Calculated properties

GaAlPSb (space group P3m1), (11-20) surface, 4.1 Å film | revPBE (remark: doubtful: it includes the strain energy of another functional's geometry) | surface formation energy: 0.29 J/m2
MgCd$_2$Cl$_6$ (space group P-31m, No. 162) | vdW-DF-C09 | bulk modulus B$_0$: 26 GPa
argutite (germania), (001) face, t$_{film}$ = 7.2 Å | LDA | theoretical E$_{gap}$: 0.72 eV [lab value: bulk GeO2 (rutile, P42/mnm): band gap 4.6 eV]
Au$_3$Y$_3$Se$_4$S$_2$ (space group R3, No. 146) | PET-OMat-S (machine-learned potential) | polycrystalline shear wave velocity: 1.413 km/s | θ$_D$^el: 158.2 K
YScAlN$_3$ (space group P3m1, No. 156) | PBE (remark: without LO-TO splitting) | top zone-centre optical mode: 648 cm⁻¹
PtSSe, point defect P$_{Se}$ in a sheet, 1 of 12 replaced | SevenNet-l3i5 (machine-learned potential) | substitution energy E$_{sub}$: 0.04 eV
CeO$_2$ (cerium dioxide) (space group I4$_1$/amd, No. 141), (100) face, t$_{film}$ = 8.5 Å | revPBE+D3(BJ) (remark: doubtful: it includes the strain energy of another functional's geometry) | surface formation energy: 0.82 J/m2 [lab value: CeO2 (Fm-3m): mean surface energy 0.86 J/m² (surface enthalpy, hydrated surface, averaged over facets, calorimetry on nanoparticles)]
SrCaBa2Zr4O12 (space group I4/mmm) | LDA | electron effective mass: 0.47 m_0